When Zn_3 cluster adsorbed on Cu(111) (lowest in energy among the flat-lying isomers) is calculated with r²SCAN+rVV10, the d_min(Zn-Zn) in the cluster is 2.59 Å, the min. distance to a surface copper atom is 2.43 Å, the net Bader charge of the cluster is 0.38 e, the net spin magnetisation of the cluster by Hirshfeld partitioning is 0.0 μB and the adhesion energy of the cluster to the support, without cluster relaxation energy (positive = attractive) is 4.39 eV.